Simulation summary

Task: estimate the r2SCAN with HSE06 band edges result for interstitial Ta in beta-Si3N4 [P63/m] (in the growth that favours it most, with chemical potentials relative to the elements of -0.8 eV for Ta) (remark: a lower state may be missing; not checked against measurements).
Answer: formation energy E_f of the defect with charge +2 for a Fermi level at the top of the valence band 0.89 eV, formation energy E_f of the defect with charge +1 for a Fermi level at the top of the valence band 4.02 eV, formation energy E_f of the defect with charge 0 for a Fermi level at the top of the valence band 7.72 eV, formation energy E_f of the defect with charge -1 for a Fermi level at the top of the valence band 12.91 eV and formation energy with the Fermi level at midgap 6.66 eV

Task: estimate the r2SCAN with HSE06 band edges result for the Wᵢ defect in t-ZrO₂ (dopant-favourable growth limit, μ_W − μ_W(elemental) = 0 eV) (remark: a lower state may be missing; an unsure finite-size correction; not checked against measurements).
Answer: formation energy E_f of the defect with charge +6 for a Fermi level at the top of the valence band -13.82 eV and formation energy E_f of the defect with charge +4 for a Fermi level at the top of the valence band -8.53 eV

Task: estimate the r2SCAN with HSE06 band edges result for P on O's site in ceria (CeO2) [Fm-3m] (in the growth that favours it most, with chemical potentials relative to the elements of -1.75 eV for P and -3.28 eV for O) (remark: an unsure finite-size correction; not checked against measurements).
Answer: formation energy E_f of the defect with charge +7 for a Fermi level at the top of the valence band -13.74 eV, formation energy E_f of the defect with charge +5 for a Fermi level at the top of the valence band -8.72 eV and formation energy with the Fermi level at midgap -1.05 eV

Task: estimate the r2SCAN with HSE06 band edges result for interstitial Cl in HfSiO4 [I41/amd] (in the growth that favours it most, with chemical potentials relative to the elements of -1.2 eV for Cl) (remark: a lower state may be missing; an unsure finite-size correction; not checked against measurements).
Answer: formation energy E_f of the defect with charge +5 for a Fermi level at the top of the valence band 1.51 eV and formation energy E_f of the defect with charge +4 for a Fermi level at the top of the valence band 1.33 eV

Q: What does HSE give for the W_Hf defect in monoclinic ordered Hf₀.₅Zr₀.₅O₂ [P2₁] (ordered alloy, chemical potentials referenced to the elemental phases) (remark: a hybrid suits this metal reservoir poorly; not checked against measurements)?
A: The formation energy E_f of the defect with charge -2 for a Fermi level at the top of the valence band is 15.97 eV, the formation energy E_f of the defect with charge -3 for a Fermi level at the top of the valence band is 21.00 eV and the formation energy E_f of the defect with charge -4 for a Fermi level at the top of the valence band is 26.17 eV.

Q: What does r2SCAN with HSE06 band edges + a polaron self-interaction correction give for H on O's site in B-Ta2O5 [C2/c] (on the 8f site with 2 Ta neighbours at a mean 1.92 Å, in the growth that favours it most, with chemical potentials relative to the elements of -0.71 eV for H and -4.29 eV for O) (remark: not checked against measurements)?
A: The formation energy E_f of the defect with charge 0 for a Fermi level at the top of the valence band is 1.58 eV.

Q: What does r2SCAN+rVV10 with HSE06 band edges give for the Feᵢ defect in zinc-blende InP [F4̄3m] (dopant-favourable growth limit, μ_Fe − μ_Fe(elemental) = -0.25 eV) (remark: a lower state may be missing; not checked against measurements)?
A: The formation energy E_f of the defect with charge +3 for a Fermi level at the top of the valence band is 0.86 eV, the formation energy E_f of the defect with charge +2 for a Fermi level at the top of the valence band is 0.84 eV, the formation energy E_f of the defect with charge +1 for a Fermi level at the top of the valence band is 1.40 eV and the formation energy with the Fermi level at midgap is 2.10 eV.

Task: estimate the r2SCAN with HSE06 band edges result for Mo on Ba's site in tetragonal BaTiO3 [P4mm] (in the growth that favours it most, with chemical potentials relative to the elements of 0 eV for Mo and -3.59 eV for Ba) (remark: the perfect host is probably unstable at 0 K; not checked against measurements).
Answer: formation energy E_f of the defect with charge +4 for a Fermi level at the top of the valence band -7.02 eV, formation energy E_f of the defect with charge +3 for a Fermi level at the top of the valence band -5.12 eV, formation energy E_f of the defect with charge +2 for a Fermi level at the top of the valence band -3.12 eV and formation energy with the Fermi level at midgap -0.41 eV

Task: estimate the r2SCAN with HSE06 band edges + a hydrogenic model with r2SCAN's band mass result for the Rh_C defect in beta-SiC (optimal growth conditions for doping, Rh at -1.1 eV and C at 0 eV on a chemical-potential scale where the pure elements are 0) (remark: not converged with the cell's size; not checked against measurements).
Answer: formation energy E_f of the defect with charge 0 for a Fermi level at the top of the valence band 5.19 eV

Task: estimate the r2SCAN+rVV10 with HSE06 band edges result for the N_Sb defect in cubic AlSb (optimal growth conditions for doping, N at -3.35 eV and Sb at -0.48 eV on a chemical-potential scale where the pure elements are 0) (remark: not checked against measurements).
Answer: formation energy E_f of the defect with charge 0 for a Fermi level at the top of the valence band 3.29 eV, formation energy E_f of the defect with charge -1 for a Fermi level at the top of the valence band 4.62 eV, formation energy E_f of the defect with charge -2 for a Fermi level at the top of the valence band 6.29 eV and formation energy with the Fermi level at midgap 3.29 eV

Task: estimate the r2SCAN with HSE06 band edges + a polaron self-interaction correction result for the Bi_Si defect in α-quartz SiO₂ (optimal growth conditions for doping, Bi at -1.9 eV and Si at -6.86 eV on a chemical-potential scale where the pure elements are 0) (remark: not converged with the cell's size; not checked against measurements).
Answer: formation energy E_f of the defect with charge 0 for a Fermi level at the top of the valence band 2.96 eV

Task: estimate the HSE result for Rh on Al's site in alpha-Al2O3 [R-3c] (with the pure elements as reservoirs) (remark: a hybrid suits this metal reservoir poorly; not checked against measurements).
Answer: formation energy E_f of the defect with charge -2 for a Fermi level at the top of the valence band 17.53 eV and formation energy E_f of the defect with charge -4 for a Fermi level at the top of the valence band 32.87 eV